DFT results

BEEF-vdW run on PtIr3Ge2 (space group P-6m2) finished: DOS within ~0.2 eV of EF = 0.443 states/eV per atom
DFT-PBEsol run on BaAg2Ge2 (space group I4/mmm), +1.6% uniaxial strain along [100] finished: DOS within ~0.2 eV of EF = 0.363 states/eV per atom, E_strained − E_unstrained = 1.512 meV per atom, applied uniaxial stress (σ > 0 for tension) = 1.486 GPa
DFT (r2SCAN) run on Co3CuIn2 (space group P3m1), under 4.5 GPa finished: DOS within ~0.2 eV of EF = 0.703 states/eV per atom, spin polarization near EF = -58.82 %, maximum site-projected spin moment = 1.883 μB
PBEsol+SOC run on Na2Zn2GeSn (space group P-6m2), same cell size and shape as Sr2Zn2GeSn finished: DOS within ~0.2 eV of EF = 0.535 states/eV per atom
r2SCAN+SOC run on Ti5Mo4 (space group P-3m1), +1.2% (10-10) biaxial strain finished: DOS within ~0.2 eV of EF = 1.126 states/eV per atom
hybrid DFT (HSE06) run on AlCoNiCu (space group Pmmm) finished: DOS within ~0.2 eV of EF = 0.328 states/eV per atom, spin polarization near EF = 0.11 %, maximum site-projected spin moment = 1.870 μB
optB86b-vdW run on RbReF6 (space group R-3m) (remark: doubtful: the average over energy may be far from the value at the Fermi level itself, and can even change the other way) finished: DOS within ~0.2 eV of EF = 0.982 states/eV per atom
DFT-PBEsol run on Fe2Co2Pd3 (space group R3m), +2.4% (0001) biaxial strain finished: DOS within ~0.2 eV of EF = 0.980 states/eV per atom, spin polarization near EF = -64.00 %, maximum site-projected spin moment = 2.895 μB, E_strained − E_unstrained = 9.041 meV per atom, average in-plane stress (tensile positive) = 4.800 GPa
LAK run on Pt5CuP (space group P4/mmm), +1.5% (001) biaxial strain finished: DOS within ~0.2 eV of EF = 0.752 states/eV per atom
hybrid DFT (HSE06) run on Mn5CoNi (space group R3m), -1% (0001) biaxial strain finished: DOS within ~0.2 eV of EF = 0.788 states/eV per atom, E_strained − E_unstrained = 4.097 meV per atom, average in-plane stress (tensile positive) = -6.519 GPa
LDA+SOC run on MgLa4Ag2Zn (space group R-3m), +1% uniaxial strain along [0001] finished: DOS within ~0.2 eV of EF = 1.185 states/eV per atom
r2SCAN+rVV10 run on Ba3Cu (space group Cmmm) finished: DOS within ~0.2 eV of EF = 1.414 states/eV per atom, average Fermi velocity = 2.121 10⁵ m/s
r2SCAN+rVV10 run on Mn4GeTe5 (space group R-3m) (remark: not the ground state) finished: DOS within ~0.2 eV of EF = 0.124 states/eV per atom, spin polarization near EF = 87.82 %, maximum site-projected spin moment = 4.710 μB
vdW-DF-cx run on ZrNiBi (space group Cmcm) finished: DOS within ~0.2 eV of EF = 0.598 states/eV per atom
DFT (LDA) run on GaCoF6 (space group R-3), under 5 GPa finished: DOS within ~0.2 eV of EF = 0.881 states/eV per atom, spin polarization near EF = -99.82 %, maximum site-projected spin moment = 3.035 μB
DFT-PBEsol run on VBiO3 (space group Pm-3m), on the lattice of AlBiO3 finished: DOS within ~0.2 eV of EF = 0.488 states/eV per atom, maximum site-projected spin moment = 0.055 μB
DFT (LDA) run on Mn2In (space group Cmcm) (remark: not the ground state) finished: DOS within ~0.2 eV of EF = 0.910 states/eV per atom, spin polarization near EF = -0.42 %, maximum site-projected spin moment = 2.905 μB
DFT (LDA) run on Cu4Ag3Sn3 (space group P3m1) (remark: doubtful) finished: DOS within ~0.2 eV of EF = 0.368 states/eV per atom
vdW-DF-cx run on ZrNiSn (zirconium nickel tin) (space group Cmcm) finished: DOS within ~0.2 eV of EF = 0.775 states/eV per atom
v2-sregTM run on CV2 (space group P-3m1), +2% (11-20) biaxial strain (remark: doubtful: the average over energy may be far from the value at the Fermi level itself, and can even change the other way) finished: DOS within ~0.2 eV of EF = 0.436 states/eV per atom
BLYP run on Fe5Ni3 (space group I4/mmm) finished: DOS within ~0.2 eV of EF = 1.320 states/eV per atom, spin polarization near EF = -77.21 %, maximum site-projected spin moment = 2.666 μB
DFT-PBEsol run on BaLaPd2P2 (space group P-3m1), -2.4% biaxial strain in the (0001) plane finished: DOS within ~0.2 eV of EF = 0.279 states/eV per atom, E_strained − E_unstrained = 18.19 meV per atom, average in-plane stress (tensile positive) = -5.694 GPa
hybrid DFT (HSE06) run on ordered MnGa0.5Al0.5 (space group P4/mmm) finished: DOS within ~0.2 eV of EF = 0.339 states/eV per atom, spin polarization near EF = -45.33 %, maximum site-projected spin moment = 3.512 μB
DFT (r2SCAN) run on Ca3Ag2Ga (space group P4/mmm) finished: DOS within ~0.2 eV of EF = 0.569 states/eV per atom, Voigt–Reuss–Hill shear modulus = 17.87 GPa, Hill-averaged Young's modulus = 46.78 GPa, elastic modulus C13 = 31.86 GPa, elastic modulus C44 = 28.08 GPa, Poisson's ratio νH in the Hill approximation = 0.309
DFT-PBEsol run on LaOs2Hg2C (space group P4/mmm) finished: DOS within ~0.2 eV of EF = 0.677 states/eV per atom
DFT (r2SCAN) run on TiMo4Co (space group C2/m), on the lattice of TiMo4Al finished: DOS within ~0.2 eV of EF = 0.803 states/eV per atom, spin polarization near EF = 17.49 %, maximum site-projected spin moment = 1.845 μB
r2SCAN-L run on Si2C3 (space group Imm2) finished: DOS within ~0.2 eV of EF = 0.129 states/eV per atom
hybrid DFT (HSE06) run on Mo8Ni (space group I4/mmm) finished: DOS within ~0.2 eV of EF = 0.594 states/eV per atom
SOGGA run on HfZrTiN2 (space group Cm) finished: DOS within ~0.2 eV of EF = 0.441 states/eV per atom
vdW-DF run on L12 PtCu3, -2% (110) biaxial strain finished: DOS within ~0.2 eV of EF = 0.381 states/eV per atom
WC run on Zr4ZnCdC2 (space group P-6m2) finished: DOS within ~0.2 eV of EF = 0.745 states/eV per atom
DFT-PBEsol run on WGe2 (tungsten digermanide) (space group I4/mmm) finished: DOS within ~0.2 eV of EF = 0.284 states/eV per atom, average Fermi velocity = 4.633 10⁵ m/s, relative total energy (P6222 phase taken as zero) = -87.67 meV per atom